Simulation summary

an isolated pair of neutral S and Au atoms, lowest electronic state found by scalar-relativistic r²SCAN => E_HOMO at R = 0.7 Å -3.05 eV, E_HOMO at R = 0.8 Å -6.41 eV, E_HOMO at R = 0.9 Å -6.35 eV, E_HOMO at R = 1 Å -5.96 eV, E_HOMO at R = 1.1 Å -5.57 eV, E_HOMO at R = 1.2 Å -5.35 eV
neutral Cl atom interacting with a neutral Tc atom in vacuum, putative electronic ground state by scalar-relativistic r²SCAN => E_HOMO at R = 0.6 Å -5.04 eV, E_HOMO at R = 0.7 Å -4.96 eV, E_HOMO at R = 0.8 Å -4.53 eV, E_HOMO at R = 0.9 Å -4.80 eV, E_HOMO at R = 1 Å -4.38 eV, E_HOMO at R = 1.1 Å -4.14 eV
neutral Rb atom interacting with a neutral Xe atom in vacuum, putative electronic ground state by scalar-relativistic r²SCAN => E_HOMO at R = 3.5 Å -2.31 eV, E_HOMO at R = 3.75 Å -2.34 eV, E_HOMO at R = 4 Å -2.38 eV
an isolated pair of neutral Ge and Lu atoms, lowest electronic state found by scalar-relativistic r²SCAN => E_HOMO at R = 0.8 Å -4.60 eV, E_HOMO at R = 0.9 Å -3.93 eV, E_HOMO at R = 1 Å -3.28 eV, E_HOMO at R = 1.1 Å -3.93 eV, E_HOMO at R = 1.2 Å -3.98 eV, E_HOMO at R = 1.3 Å -4.02 eV
neutral Be atom interacting with a neutral Rh atom in vacuum, putative electronic ground state by scalar-relativistic r²SCAN => E_HOMO at R = 0.4 Å -3.52 eV, E_HOMO at R = 0.45 Å -3.53 eV, E_HOMO at R = 0.5 Å -3.55 eV, E_HOMO at R = 0.6 Å -3.62 eV, E_HOMO at R = 0.7 Å -3.65 eV, E_HOMO at R = 0.8 Å -3.63 eV
neutral O atom interacting with a neutral Zr atom in vacuum, putative electronic ground state by scalar-relativistic r²SCAN => E_HOMO at R = 1 Å -2.93 eV, E_HOMO at R = 1.1 Å -3.07 eV, E_HOMO at R = 1.2 Å -3.01 eV, E_HOMO at R = 1.3 Å -3.09 eV, E_HOMO at R = 1.4 Å -3.26 eV, E_HOMO at R = 1.5 Å -3.50 eV
an isolated pair of neutral Ru and Pt atoms, lowest electronic state found by scalar-relativistic r²SCAN => E_HOMO at R = 0.9 Å -4.15 eV, E_HOMO at R = 1 Å -4.30 eV, E_HOMO at R = 1.1 Å -4.36 eV, E_HOMO at R = 1.2 Å -4.11 eV, E_HOMO at R = 1.3 Å -3.85 eV, E_HOMO at R = 1.4 Å -3.45 eV
an isolated pair of neutral B and Hg atoms, lowest electronic state found by scalar-relativistic r²SCAN => E_HOMO at R = 1.1 Å -4.55 eV, E_HOMO at R = 1.2 Å -4.62 eV, E_HOMO at R = 1.3 Å -4.67 eV, E_HOMO at R = 1.4 Å -4.69 eV, E_HOMO at R = 1.5 Å -4.69 eV, E_HOMO at R = 1.6 Å -4.67 eV